We ran HSE06 hybrid DFT on a S vacancy (V_S) in S2 Sn1 (space group No. 166) (Wyckoff 6c, x = 0, y = 0, z = 0.14) (remark: further charges may be stable) and found that its double donor level (+2/+1) above E_v is 1.28 eV, its double donor level (+2/+1) below E_c is 0.99 eV, its donor level (+1/0) above E_v is 1.34 eV and its donor level (+1/0) below E_c is 0.92 eV. When an Y–N defect pair (Y_Al–Nᵢ) in wurtzite AlN is calculated with HSE06 hybrid DFT, the acceptor level (0/−1) above E_v is 2.62 eV, the acceptor level (0/−1) below E_c is 2.98 eV, the transition level (−1/−3) above E_v is 4.83 eV and the transition level (−1/−3) below E_c is 0.77 eV. When an O vacancy (V_O) in Al1 La3 O6 (space group No. 36) (on the 8b lattice site at 0.16, 0.01, 0.27) is calculated with r2SCAN with HSE06 band edges, the double donor level (+2/+1) above E_v is 3.43 eV, the double donor level (+2/+1) below E_c is 2.37 eV, the donor level (+1/0) above E_v is 4.64 eV, the donor level (+1/0) below E_c is 1.16 eV, the acceptor level (0/−1) above E_v is 5.28 eV and the acceptor level (0/−1) below E_c is 0.52 eV. We ran r2SCAN with HSE06 band edges on an O interstitial (Oᵢ) in In1 O4 Sb1 (space group No. 14) (remark: further charges may be stable) and found that its donor level (+1/0) above E_v is 0.96 eV and its donor level (+1/0) below E_c is 1.78 eV. We ran HSE06 hybrid DFT on P on Si's site in stannite Cu2CdSiTe4 (space group I-42m) and found that its donor level (+1/0) above E_v is 0.64 eV, its donor level (+1/0) below E_c is 0.65 eV, its acceptor level (0/−1) above E_v is 1.05 eV and its acceptor level (0/−1) below E_c is 0.24 eV. When a substitutional F impurity at the O site (F_O) in Al1 O4 W1 (space group No. 12) (Wyckoff position 8j (0.15, 0.25, 0.3)) is calculated with r2SCAN with HSE06 band edges (remark: further charges may be stable), the donor level (+1/0) above E_v is 1.59 eV and the donor level (+1/0) below E_c is 0.75 eV. When a Ga interstitial (Gaᵢ) in Y₃Ga₅O₁₂ garnet is calculated with DD-RSH-CAM (remark: further charges may be stable), the transition level (+3/+1) above E_v is 5.13 eV, the transition level (+3/+1) below E_c is 1.67 eV, the donor level (+1/0) above E_v is 6.77 eV and the donor level (+1/0) below E_c is 0.03 eV. When an O interstitial (Oᵢ) in Ge3 O9 Sb2 (space group No. 176) is calculated with HSE06 hybrid DFT (remark: further charges may be stable), the acceptor level (0/−1) above E_v is 1.33 eV, the acceptor level (0/−1) below E_c is 3.14 eV, the double acceptor level (−1/−2) above E_v is 1.36 eV and the double acceptor level (−1/−2) below E_c is 3.12 eV. When a Sb vacancy (V_Sb) in S3 Sb1 Tl3 (space group No. 160) is calculated with HSE06 hybrid DFT, the double donor level (+2/+1) above E_v is 0.24 eV, the double donor level (+2/+1) below E_c is 1.69 eV, the transition level (−1/−3) above E_v is 1.48 eV and the transition level (−1/−3) below E_c is 0.45 eV. When a substitutional Li impurity at the Zn site (Li_Zn) in Ag2 In2 S5 Zn1 (space group No. 8) is calculated with r2SCAN with HSE06 band edges, the acceptor level (0/−1) above E_v is 0.12 eV and the acceptor level (0/−1) below E_c is 1.12 eV. When a Ti interstitial (Tiᵢ) in lithium niobate-type MgTiO₃ is calculated with HSE06 hybrid DFT, the transition level (+4/+3) above E_v is 2.91 eV, the transition level (+4/+3) below E_c is 2.20 eV, the triple donor level (+3/+2) above E_v is 3.57 eV and the triple donor level (+3/+2) below E_c is 1.54 eV. When an O–H defect pair (O_As–Hᵢ) in cubic AlAs is calculated with r2SCAN meta-GGA (remark: the host may rearrange around O_As–H_i(-2); at or just beyond a band edge in HSE06), the transition level (0/−2) above E_v is 1.92 eV. When Mn on Ge's site in BeCdGe2P4 (space group I-4) (site 2d at 0 0.5 0.75) is calculated with r2SCAN with HSE06 band edges, the acceptor level (0/−1) above E_v is 0.94 eV, the acceptor level (0/−1) below E_c is 0.78 eV, the double acceptor level (−1/−2) above E_v is 1.48 eV and the double acceptor level (−1/−2) below E_c is 0.24 eV. We ran PBE0 on a Cl–F defect pair (Cl_O–F_O) in monoclinic ZrO₂ (space group No. 14) and found that its transition level (+4/+2) above E_v is 0.70 eV, its double donor level (+2/+1) above E_v is 5.10 eV, its donor level (+1/0) above E_v is 5.30 eV and its transition level (0/−2) above E_v is 5.56 eV. We ran DD-RSH-CAM on interstitial Cl in Rb2CdCl4 (space group I4/mmm) and found that its donor level (+1/0) above E_v is 2.73 eV, its donor level (+1/0) below E_c is 4.25 eV, its acceptor level (0/−1) above E_v is 2.78 eV and its acceptor level (0/−1) below E_c is 4.21 eV. When a Be vacancy (V_Be) in Be3 Se4 Zn1 (space group No. 215) is calculated with HSE06 hybrid DFT, the double acceptor level (−1/−2) above E_v is 1.09 eV and the double acceptor level (−1/−2) below E_c is 2.47 eV.